First-principles data

- SrPtZn [Pnma, no. 62]: r2SCAN mean atomic volume 22 Å^3/atom
- YbMnSb2 [P4/nmm, no. 129]: r2SCAN average Bader volume per Yb atom 17.5 Å³, average Bader volume per Mn atom 15.6 Å³, average Bader volume per Sb atom 33.0 Å³
- Ba2PtInO6 [Fm-3m]: r2SCAN compression modulus 154 GPa
- C12H12N2OS [P21, no. 4]: r2SCAN+rVV10 n(C 2p) per atom summed over filled states 2.7, centre of gravity of the occupied C 2p states with respect to the top of the valence band -5.24 eV, n(H 1s) per atom summed over filled states 0.6, centre of gravity of the occupied H 1s states with respect to the top of the valence band -6.32 eV, n(O 2p) per atom summed over filled states 4.2, centre of gravity of the occupied O 2p states with respect to the top of the valence band -5.74 eV